Calculated properties

Q: What does r²SCAN give for In3B2SbAs4 (Imm2) (-3.6% uniaxial strain along [100]) (remark: doubtful)?
A: The strain-induced change in total energy is 5.909 meV atom⁻¹.